First-principles data

TiN (Fm-3m), ordered alloy with aluminum at a site fraction x = 1/8 on the titanium sublattice, neutral Ti7AlN8 cell of symmetry Fm-3m
functional: PBEsol
average lattice constant a (per host unit cell): 4.188 Å

SiHCl3* → SiCl3* + H* on tetragonal MoSi2(112), Si-terminated, 1.8 C6H6 nm⁻² precoverage, 1.65 nm² cell
functional: harmonic transition-state theory on r2SCAN+rVV10//rev-vdW-DF2
remark: the same calculation in rev-vdW-DF2 missed its lab check on clean surfaces' barriers; any barrier to entering the layer is left out; only an estimate, as no saddle converged; may be too fast, as any rise to the separated fragments isn't counted
log10 of the reactive sticking coefficient at 300 °C, neglecting site blocking by the layer: -3.5

cubic Ni3Si (Pm-3m), substitutional Hf impurity at the Si site (Hf_Si), rich limits set by the pure elements or spontaneous vacancies, ignoring other compounds
functional: optB86b-vdW on r2SCAN geometries
remark: not checked against measurements
heat of solution of bulk hafnium at the Ni-rich limit: -1.49 eV
heat of solution of bulk hafnium at the Si-rich limit: 0.31 eV

gaseous TiMe, name: methyltitanium
functional: binary-encounter-Bethe (BEB) theory on G0W0 levels//ωB97X-D3(BJ)
remark: not checked against measurements
k_ion (Maxwellian electrons, kBT = 2 eV): 1.4e-15 m³/s
k_ion (Maxwellian electrons, kBT = 3 eV): 6.5e-15 m³/s
k_ion (Maxwellian electrons, kBT = 5 eV): 2.6e-14 m³/s
k_ion (Maxwellian electrons, kBT = 10 eV): 9.1e-14 m³/s

monoclinic ZrO2 (P21/c), Hf on Zr's site next to interstitial H, charge +1, atom: O with 1 H at 0.98 Å, 1 Hf at 2.18 Å, 2 Zr at 2.22 to 2.31 Å and 1 O at 2.60 Å, 1.0 Å from the defect
functional: PBEsol ΔSCF on r2SCAN geometries
remark: such values missed their lab check
O 1s core-level shift relative to the same site in the perfect crystal: 2.26 eV
O 1s core-level shift with respect to the site-averaged pristine bulk value: 2.04 eV

InF3 (01-12), ligand transfer F* + SiCl4 → Cl* + SiFCl3, which hands Cl to a top In atom (originally bonded to 6 F; already with 1 Cl in place of as many F), 1.17 nm² cell
functional: RPBE//r2SCAN+rVV10
remark: not checked against measurements; other bonds change too
ΔE_rxn (separated reactants → adsorbed products, before desorption): 0.26 eV

F loss from TaF5* to give TaF4* and F* on the Si-terminated (10-12) facet of TaSi2 already carrying 17.7 Ta adatoms per nm², 1.53 nm² cell
functional: r2SCAN+rVV10//rev-vdW-DF2
remark: the same calculation in rev-vdW-DF2 missed its lab check on clean surfaces' barriers; the layer has a lower arrangement that the search missed; the surface itself rearranges; a lower path, on which other bonds change too, may exist
saddle-point energy with respect to the gaseous reactant: -4.99 eV
ΔEa,app (covered − clean), with gas-phase reference states: -4.49 eV

Sb_n cluster (n = 3) on silylated α-cristobalite SiO2(101) (OSiMe3 coverage 2.4 nm⁻², OH coverage 2.4 nm⁻²), lowest form found, unreacted with the surface
functional: r2SCAN+rVV10
remark: this method missed its lab check; an atom lies within the surface; may include a change of the surface itself; includes the cost of raising sunken adatoms to the surface
energy gain per atom on clustering of isolated adatoms (positive if clustering is favourable): 1.65 eV
single-atom removal energy, referenced to an isolated adatom on the surface: 2.26 eV

bare Ta(110), reaction N2H4 → NHNH2* + H* (dissociative adsorption), 1.23 nm² cell
functional: transition-state theory on RPBE//r2SCAN+rVV10
remark: r2SCAN+rVV10 missed its lab check on barriers
log₁₀ of the first-order rate constant for reaction from the adsorbed state, in s⁻¹, at 100 °C: 8.2
log₁₀ of the first-order rate constant for reaction from the adsorbed state, in s⁻¹, at 200 °C: 9.1
log₁₀ of the first-order rate constant for reaction from the adsorbed state, in s⁻¹, at 300 °C: 9.7
log₁₀ of the first-order rate constant for reaction from the adsorbed state, in s⁻¹, at 400 °C: 10.1

zincblende GaP (F-43m), N–vacancy complex (N_P–V_Ga), charge -3, C3v symmetry, local vibrational mode: the 2nd highest of 2, in a phonon gap
functional: HSE06 at r2SCAN's lattice
remark: its lab check passed, but had no case like this
harmonic wavenumber for a supercell of 64 lattice sites with single-k-point sampling: 305 cm^-1

interstitial C near the interface of SiO2 on the polar faces of 4H-SiC, 2.1 Å into the amorphous SiO2 from interface 1, the Si face, (0001), of 4H-SiC against SiO2, bonded to 1 O at charge +2, bonded to 1 H + 1 O + 1 Si at charge -1
functional: HSE06
remark: one site in one model; one charge is only metastable; the defect moves or rebonds away from this site; this method missed its lab check; includes rebonding
vertical -1-to-0 level measured from the valence band maximum of 4H-SiC: 1.56 eV
relaxation energy after the vertical transition from charge -1 to 0: 2.16 eV
configuration coordinate displacement ΔQ for the 0/-1 transition: 9.1 amu^½ Å

amorphous InGaZnO4 with 6.9 OH per nm², reaction O-H* + Si(OEt)4 → O-Si(OEt)3* + EtOH (first ligand exchange), 1.16 nm² cell
functional: HSE06-D3(BJ)//r2SCAN+rVV10
remark: r2SCAN+rVV10 missed its lab check on barriers; one patch of a glass that a learned potential made
energy of the transition state above the separated reactants: -0.56 eV
reverse reaction barrier, largest minimum-to-saddle-point rise: 1.37 eV

Pt in place of one Si atom 5.1 Å below the Si/Ti-terminated Ti5Si3(0001) surface
functional: r2SCAN+rVV10 on rescaled rev-vdW-DF2 geometries
remark: the same calculation in rev-vdW-DF2 missed its lab check on pure metals; the slab may have a lower magnetic state
Pt-for-Si substitution energy vs. solid platinum and silicon: 0.44 eV

post-reaction complex of the gas-phase protolysis Ni(CH2CHCH2)2 + CH3SH → Ni(CH2CHCH2)(CH3S) + CH3CHCH2, singlet
functional: r2SCAN-D4//ωB97X-D3(BJ)
remark: not checked against measurements
relative enthalpy at 298 K (vs. separated reactants): -78.5 kJ/mol

inward diffusion of O at the Al-terminated γ-TiAl(110) surface, indices of the four-atom cell, the most weakly bound atom of an adsorbed layer of 10.2 O atoms/nm² (7 per cell), with the others left on the surface, from its most stable site up to 2.15 Å deep to that 2.15 to 5 Å deep
functional: rev-vdW-DF2
remark: not checked against measurements; metastable, as a structure with another adatom moved lies lower
effective barrier for the overall process, ZPE not included: 1.25 eV
ZPE correction to Ea: -0.02 eV
prefactor of the rate constant at 300 °C: 6.4e+12 s⁻¹

the reactant complex of the gas-phase abstraction Si(CH3)3(N(CH3)2) + Br → Si(CH2)(CH3)2(N(CH3)2) + HBr, doublet
functional: r2SCAN-D4//ωB97X-D3(BJ)
remark: not checked against measurements
relative enthalpy at 298 K (vs. separated reactants): -92.5 kJ/mol